When a Niᵢ center in wurtzite GaN (P6₃mc) (charge +1, spin 1/2, about Cs symmetry, nucleus: Ni with 3 N at 1.92 to 1.98 Å and 6 Ga at 2.31 to 2.46 Å, part of the defect and with the most spin) is calculated with r²SCAN on HSE06 geometries (remark: transition-metal guests' couplings missed their lab check; much of the isotropic part may be the PAW potential's error; the orbital term is left out, and may be large), the A_iso(⁶¹Ni) is 61.2 MHz.
We ran PBEsol on HSE06 geometries on Ni on Si's site in 4H-SiC (P63mc) (4H polytype, charge -1, spin 3/2, on the hexagonal site of Si, about C3v symmetry, nucleus: Ni with 4 C at 1.97 to 1.99 Å, part of the defect and with the most spin) (remark: transition-metal guests' couplings missed their lab check; much of the isotropic part may be the PAW potential's error; the orbital term is left out, and may be large) and found that its A_iso(⁶¹Ni) is 20.3 MHz.